DFT results

substitutional H on the O site in the Mo(110)/m-HfO2(010)/Mo(110) metal–insulator–metal stack (in m-HfO2, 9.7 Å from the outermost atomic plane of the electrode at interface 1, coordinated by 3 Hf, 9.4×10¹³ cm⁻²) was studied in HSE (remark: one site in one model), where its charge state at the electrode's Fermi level equals 1 e, its number of Bader electrons that the electrode gains from the defect equals 0.24, its length of the H atom's shortest bond, to Hf equals 2.100 Å and its Bader charge of the H atom equals -0.64 e. Within r2SCAN+rVV10, the reaction Si-O + NH3 → Si-NH2 + H-O of one molecule with one Si-O bond in Hf2Si2O5N2 (amorphous) (at a 1.6 Å bond chosen as representative, where the Si under attack is bound to 2 O and 2 N and the departing O to 1 Si and 2 Hf, that O having back bonds at 94° and 154° to the bond) (remark: a learned potential made the glass; other bonds change too) is found to have a zero-point correction to the energy of the molecule beside the bond before it reacts (relative to the free gas and the empty glass) of 0.19 eV and a zero-point correction to the reaction energy (from the free gas and the empty glass) of 0.13 eV. Within PBEsol ΔSCF on r2SCAN+rVV10 geometries, a C atom (bonded to 3 H and N; one of 2 alike) of intact adsorbed HNMe2 on amorphous HfO2 bearing 6.7 fluorine atoms per square nanometer (θ = 0.84 nm⁻²) (remark: not checked against measurements; one small patch, and a learned potential made the glass; the surface is metastable, as it has a lower form; a bond of the surface opens) is found to have a core-level C 1s binding-energy shift (relative to C bonded to 3 H and N in gaseous HNMe2) of 0.07 eV. O on P's site next to Te on P's site in zinc-blende GaP (F-43m) (charge +1, spin 1/2, about C1 symmetry, nucleus: P with 4 Ga at 2.34 to 2.36 Å, 2.36 Å from the atom with the most spin) was studied in HSE (remark: this charge is never the stable one; the isotropic part lacks core polarization), where its principal ³¹P hyperfine value (smallest in size) equals 61.6 MHz, its principal ³¹P hyperfine value (middle in size) equals 65.1 MHz and its principal ³¹P hyperfine value (largest in size) equals 103 MHz. A vacancy–Zr defect pair (V(O)–Zr(Ga)) in beta-Ga2O3 (C2/m) (Ga site: 6-fold O coordination, mean distance 2.00 Å, O site: 3-fold Ga coordination, mean distance 1.87 Å, net moment 0 μB (q = +1) and 1 μB (q = 0)) was studied in r²SCAN (remark: the pair isn't bound at some charges; one charge would lose its carrier to a band), where its mass-weighted displacement ΔQ between the charge states (+1/0) equals 4.16 amu^½ Å and its largest displacement of an atom between the charge states (+1/0) equals 0.33 Å. hexagonal wurtzite CdS (P6₃mc) containing 5.5×10²⁰ In per cm³ on Cd sites, 2.78% of them (regular array of uncharged dopant atoms, r2SCAN+rVV10-optimized cell of the undoped host, spin-orbit effects omitted) was studied in LAK on r2SCAN geometries (remark: the same calculation in HSE06 missed its lab check), where its rise of the absorption edge (undoped host with as many electrons in rigid bands) equals 1.026 eV, its optical effective mass (undoped host with as many electrons in rigid bands) equals 0.382 m_e and its unscreened plasma energy (undoped host with as many electrons in rigid bands) equals 1.41 eV. The etch step (*Ge)(*GeH)(*Si)Si(OH) + HBr(g) → (*Ge)(*Si)SiBr(OH) + *GeH2 (HBr breaking the Si-Ge dimer bond) on Si0.5Ge0.5(100) with Si–OH and Ge–H on every dimer, alternating between the two sides of the row (Si site with initial bond lengths Si–O 1.66 Å, Si–Si 2.36 Å, Si–Ge 2.40 and 2.46 Å, cleavage of the 2.46 Å bond, 1.22 nm² surface cell) was studied in r2SCAN+rVV10 (remark: one random arrangement of the alloy), where its length of the new Si-Br bond in the product equals 2.25 Å and its length of the new Ge-H bond in the product equals 1.53 Å. Y at the Ti position (Y(Ti)) in TiSi (Pnma) (Δμi ≤ 0 and vacancy E_f ≥ 0 as the only bounds on the rich limits, no limits from other compounds) was studied in r²SCAN (remark: not checked against measurements), where its solution energy (Ti-rich, Y from bulk Y) equals 1.21 eV and its solution energy (Si-rich, Y from bulk Y) equals -0.40 eV. Within HSE06 on r2SCAN geometries, an O atom (bonded to 3 Ga; 3.62 Å from the defect) at an O vacancy (charge +2; the missing O was bonded to 3 Ga; nearest metals Ga at 1.8 Å, Ga at 1.8 Å, Ga at 2.3 Å, Zn at 3.3 Å and Zn at 3.4 Å) in Ga-Zn-O in the amorphous phase (Ga:Zn at. ratio 1:1) (remark: such values missed their lab check; a learned potential made the glass; includes a lasting rearrangement of the glass) is found to have a quadrupole coupling C_Q of ¹⁷O of 6.06 MHz. Within r2SCAN on PBEsol geometries, randomly placed Cu atoms on W sites in WC (P-6m2) (2.9 per 100 lattice sites, or 6% of the W sites) is found to have a density of states at the Fermi level of 0.20 states/(eV atom). Within HISS, O_i in a-In-Ga-O (In:Ga = 3:1) (average over sites) (remark: a learned potential made the glass; not checked against measurements; it may sooner change its charge at most sites; a lower hop is often missed) is found to have a lowest single-hop barrier (charge 0, the O-O bond passes to another pair of O) of 1.81 eV. A Ta atom (bonded to 5 Cl, and to F of the surface) of intact adsorbed TaCl5 on β-Si3N4(0001) with 6.0 F and 6.0 NH per nm² (coverage 0.67 per nm²) was studied in PBEsol ΔSCF on r2SCAN+rVV10 geometries (remark: not checked against measurements; less sure, as electrons probably drifted into a level that the hole pulls down; less sure for a transition metal in a compound), where its core-level Ta 4f7/2 binding-energy shift (relative to Ta bonded to 5 Cl in gaseous TaCl5) equals -1.10 eV. Within rev-vdW-DF2, BH2 on (CH3)3CN-precovered Mo(321) (3.0 (CH3)3CN/nm²) (1.67 nm² surface supercell) (remark: this method missed its lab check on clean surfaces; the layer rearranges into a lower form than its reference; the search may have missed a lower arrangement of the layer) is found to have a formation energy (against BH3(g) and H2(g)) of -2.96 eV. The mean spectrum of 8 random O atoms in In-Ga-O in the amorphous phase (In:Ga at. ratio 1:2) (sample 2, generated by quenching, no defect introduced, smeared by 1 eV, energy axis anchored to the peak position measured for ZnO) was studied in r2SCAN with a full core hole (remark: not checked against measurements; a learned potential made the glass), where its peak cross-section of the O K-edge absorption (the only peak) equals 0.92 Mb. Within r²SCAN, chromium on the silicon sublattice at the C-core 90° Shockley partial dislocation in SiC (F-43m) (Burgers vector 1/6⟨112⟩, line along ⟨110⟩, glide plane (111), core structure: glide set, with the double-period reconstruction, one defect per 12.3 Å of line) is found to have a distance from Cr to its nearest atom (at the core, charge 0) of 1.89 Å, a Löwdin charge of Cr (at the core, charge 0) of 1.10 e, a Hirshfeld moment of Cr (at the core, charge 0) of 2.09 μB, a distance of its best site from the core's centre (charge 0) of 0.7 Å and an excess Voronoi volume of its best site in the clean core (charge 0) of 5.1 %. Within HISS, C on N's site next to a vacancy of Al in wurtzite AlN (P63mc) (net spin 0 μB at charge 0 and 1 μB at charge -1, in a metastable form at charge 0) (remark: one charge is never the lowest (negative U); the same atoms are lower as another defect; a lower electronic state was found; such barriers missed their lab check, and real ones can be far lower) is found to have a classical capture barrier from the configuration-coordinate curves (hole capture at charge -1) of 0.01 eV and a Marcus capture barrier (hole capture at charge -1) of 0.02 eV.